First-principles data

Compound, Symmetry, System, Functional, Remark, "Slope of the formation energy with tensile biaxial strain in the (001) plane (charge +1, Fermi level at the valence band top) [meV/%]", "Slope of the formation energy with tensile strain under uniaxial stress along [100] (charge +1, Fermi level at the valence band top, minimum over orientations) [meV/%]", "Slope of the formation energy with tensile strain under uniaxial stress along [100] (charge +1, Fermi level at the valence band top, maximum over orientations) [meV/%]"
alpha-aluminum(III) oxide, "R-3c, No. 167", "vacancy-La pair (V_O–La_Al), lowest-energy structure taken separately for each charge", r2SCAN, the supercell may bias an open shell's anisotropy; not checked against measurements, -367, -157, -90